First-principles data

Zn2SnSe3S [Cm, No. 8] by HSEsol (remark: doubtful: it includes the strain energy of another functional's geometry) → energy of mixing from Zn2SnSe4 and Zn2SnS4 in the P-42m structure 3.580 meV/atom